Computed values

At the r²SCAN+U level, Mn4O7 (space group P-1, #2) shows an E_compound − E_competing phases of 35 meV atom⁻¹.